DFT results

Formula, Space group, Functional, E_form [eV/atom]
rhombohedral MnTi3Te6, #148, r2SCAN, -0.79
MgIn4Sn2Te5I4, P3m1, r²SCAN+rVV10, -0.57